When the neutral vanadium vacancy in GaIrV6 in Pm-3 (32 atoms per supercell, pure elements as reference) is calculated with DFT-r2SCAN, the formation enthalpy is 2.9 eV.
When the (010) surface plane of Co3Mn2Ta in Cmmm (t_film = 18.5 Å) is calculated with DFT-r2SCAN, the total magnetic moment per atom is 1.7 μB per atom.
When the neutral iron vacancy (site 4 of 5) in NiPt3Fe8 in Pmmm (48 atoms per supercell, pure elements as reference) is calculated with r²SCAN+rVV10 (remark: doubtful: it includes the strain energy of another functional's geometry), the formation enthalpy is 1.8 eV.
We ran DFT-r2SCAN on Au5Ag4 in I4/mmm and found that its a is 8.743 Å and its lattice constant c is 4.090 Å.
We ran DFT-PBEsol on Sn3PbTeSe3 in Amm2 (remark: doubtful: differences from other cells or methods may come from unequal k-meshes, smearings or other settings) and found that its Hill shear modulus is 25.42 GPa, its Hill Young's modulus EH is 63.93 GPa and its highest zone-center phonon frequency of the computed cell is 137.9 cm⁻¹.
We ran DFT-PBEsol on Mg substituting for Ca in SrCaNb2O6 in I-42m (1 in 4) and found that its density of states N(E) averaged over approximately EF ± 0.4 eV is 0.304 states/eV per atom.
When ScSiSe3 in R-3 is calculated with rMS-RPBEl, the calculated electronic band gap is 1.5 eV.
When the neutral silicon vacancy (site 4 of 12) in GeSi12C3 in P1 (calculated in a cell of 32 atoms) is calculated with DFT-PBEsol (remark: doubtful: it relaxed to a cell whose proportions differ from the given one's by over 8%), the density of states N(E) averaged over approximately EF ± 0.4 eV is 0.206 states/eV per atom.
When Zn2PdZr2 in P4/mbm is calculated with DFT-PBEsol (remark: without LO-TO splitting), the highest-frequency Γ mode without LO–TO splitting is 269 cm⁻¹.
We ran rVV10 on La2PbI2 in P-3m1 and found that its C33 is 29.74 GPa, its C44 is 9.99 GPa and its Poisson's ratio (Hill) is 0.294.
We ran PET-MAD-S 1.6 (machine-learned potential) on Pd7Nb in I4/mmm and found that its bulk modulus is 173 GPa.
We ran DFT-PBEsol on substitutional rhenium on the iron site in FeLa2LiO6 in R-3 (on 1 of 4 sublattice sites) (remark: not the ground state) and found that its total spin magnetic moment of the cell is 7 Bohr magnetons and its maximum site-projected spin moment is 1.851 Bohr magnetons.
When Ca4As7P in Cm is calculated with DFT-r2SCAN, the Hill shear modulus is 32.52 GPa, the Hill Young's modulus EH is 80.57 GPa, the mixing energy relative to CaAs2 and CaP2 in the P21/m structure is 5.926 meV/atom, the Poisson's ratio (Hill) is 0.239, the vL (polycrystal) is 4.665 km s⁻¹ and the isotropic aggregate VS is 2.732 km s⁻¹.
When the (100) surface plane of ordered In0.6Ga0.4P in I-4m2 (t_film = 6.0 Å) is calculated with sX-LDA, the calculated electronic band gap is 0.7 eV.
When In2AlSn3Ba6 in Cm is calculated with DFT-PBEsol, the ΔHf is -0.4 eV/atom.
We ran HISS on substitutional zinc on the cadmium site in CdCs3Br5 in I4/mcm (on 1 of 4 sublattice sites) and found that its calculated widest gap in the density of states around EF is 5.018 eV and its calculated occupied-unoccupied gap is 5.018 eV.